PET-OMat-S (machine-learned potential) predicts that vanadium replacing indium in roquesite (CuInS$_{2}$) (1 in 8) has a ΔE$_{sub}$ of 0.03 eV.

HSE06 predicts that Ru$_{2}$CoNi(11$\bar{2}$0) (R$\bar{3}$m, rhombohedral) (6.5 Å film) (remark: doubtful) has a workfunction of 4.33 eV.

PBEsol+SOC gives FeAsO$_{4}$ (C2, monoclinic) a calculated largest eigenvalue gap in the neighborhood of the Fermi level of 1.410 eV and a calculated highest occupied to lowest unoccupied eigenvalue gap of 1.410 eV.

HISS gives Li$_{2}$ZnSiS$_{4}$(1 0 0) (I$\bar{4}$, tetragonal) (13.8 Å film) a calculated E$_{g}$ of 4.43 eV. When bulk Li2ZnSiS4 (orthorhombic) is measured, the band gap is 3.9 eV.

HSEsol gives Al$_{4}$HfZr$_{2}$C$_{6}$ (R$\bar{3}$m, rhombohedral) a calculated E$_{g}$ of 0.00 eV.

PBEsol predicts that HfZrPd$_{2}$Ge$_{2}$ (Pmn2$_{1}$, orthorhombic) has a polycrystalline shear modulus in the Voigt-Reuss-Hill approximation of 85.48 GPa, a VRH Young's modulus of 219.6 GPa, a maximum phonon frequency at Γ (simulation cell) of 256.6 cm-1, an energy of mixing ΔE$_{mix}$ (reference states: ZrPdGe and HfPdGe, both in space group Pnma) of -0.139 meV/atom, a Poisson's ratio ν$_{H}$ in the Hill approximation of 0.284 and a longitudinal wave speed c$_{L}$ in a polycrystal of 5.204 km/s.

r²SCAN predicts that AlBN$_{2}$(0 1 0) (Pc, monoclinic) (11.3 Å film) has a surface formation energy of 2.42 J m⁻².

r2SCAN+rVV10 predicts that PbSn$_{3}$Se$_{4}$ (Pm, monoclinic) has a harmonic average of the effective mass of holes over crystal directions of 0.146 m0.

r²SCAN predicts that Ta$_{4}$W$_{5}$Mo(1 1 0) (P4/mmm, tetragonal) (4.5 Å film) has a DOS near E$_{F}$ (about ±0.2 eV) of 1.277 states/eV per atom.

LDA predicts that mercury replacing gallium (site 2 of 2) in Ga$_{2}$Al$_{3}$BN$_{6}$ (R3, rhombohedral) (1 in 8) has a calculated largest eigenvalue gap in the neighborhood of the Fermi level of 2.780 eV and a calculated highest occupied to lowest unoccupied eigenvalue gap of 0.000 eV.

rVV10 gives Be substituting for Bi in rhombohedral Bi2Se3 (R-3m) (1 in 14) a calculated largest eigenvalue gap in the neighborhood of the Fermi level of 0.533 eV and a calculated highest occupied to lowest unoccupied eigenvalue gap of 0.000 eV. Experimentally, undoped Bi2Se3 (tetradymite, R-3m) has a band gap of 0.27 eV (298 K).

PBEsol+DMFT gives La3Mn4Sn4 (Immm) (remark: not the ground state) a largest long-lived d-shell local moment in the paramagnetic state of 3.757 Bohr magnetons and an instantaneous d-shell moment (maximum over sites) of 3.853 Bohr magnetons.

PBEsol+DMFT gives tungsten replacing iron in L12 Fe$_{3}$Ga (1 in 24) a largest long-lived d-shell local moment in the paramagnetic state of 1.939 Bohr magnetons and an instantaneous d-shell moment (maximum over sites) of 2.383 Bohr magnetons.

HSE06 gives nitrogen replacing oxygen (next to 1 W) in Ba$_{2}$WMoO$_{8}$ (I$\bar{4}$, tetragonal) (1 in 16) a unit-cell edge length a of 5.654 Å, a c lattice constant of 12.81 Å, a d$_{avg}$ (doped site to nearest atom) of 1.858 Å and a change in average atomic volume of 0.834 %.

r²SCAN predicts that cadmium replacing indium in InCuFe$_{2}$Se$_{4}$ (I$\bar{4}$2m, tetragonal) (1 in 4) has a calculated highest occupied to lowest unoccupied eigenvalue gap of 0.000 eV.

WC gives Cr$_{2}$GaC MAX phase a DOS near E$_{F}$ (about ±0.4 eV) of 0.897 states/eV per atom.

TM gives Pb3P2Se6 (P-3) a formation energy of -0.30 eV/atom.

r²SCAN gives indium replacing magnesium in MgZrRh (P4/nmm, tetragonal) (1 in 18) a unit-cell edge length a of 3.266 Å, a c lattice constant of 10.23 Å, a ⟨d$_{NN}$⟩ (dopant site, 14-fold coordination) of 3.077 Å and a change in average atomic volume of -0.047 %.

r2SCAN+D3(BJ) predicts that Hg substituting for Cd in chalcopyrite CdSnP2 (I-42d) (1 in 8) has a calculated largest eigenvalue gap in the neighborhood of the Fermi level of 0.740 eV and a calculated highest occupied to lowest unoccupied eigenvalue gap of 0.740 eV. In experiments on undoped CdSnP2 (I-42d), the band gap is 1.23 eV (77 K, direct, A transition, photoluminescence).

HSE06 gives a neutral Ni-on-La antisite in MgLa2Ni4Ge3 (P-4m2) (30-atom cell, from the pure elements) (remark: doubtful: it includes the strain energy of another functional's geometry) a ΔE$_{f}$ of 4.06 eV.

r²SCAN gives TiRhCoZn(1 1 0) (F$\bar{4}$3m, cubic) (10.4 Å film) a workfunction of 4.54 eV.

r²SCAN predicts that CdZn2O3 (Cc) has a unit-cell edge length a of 5.761 Å, a unit-cell edge length b of 10.08 Å and a c lattice constant of 5.713 Å.

optPBE-vdW gives scandium replacing magnesium in MgMoN$_{2}$ (P6$_{3}$/mmc, hexagonal) (12.5% Sc) (remark: doubtful: the moment doesn't fit the electron count, so bands are partly filled on this k-mesh) a net spin magnetisation per cell of 0.871 Bohr magnetons and a maximum site-projected spin moment of 0.107 Bohr magnetons.

SOGGA predicts that a neutral S vacancy (next to 2 Co and 2 Cu) in Co3Cu3S8 (R-3m) (28-atom cell, from the pure elements) (remark: doubtful: it includes the strain energy of another functional's geometry) has a ΔE$_{f}$ of 1.48 eV.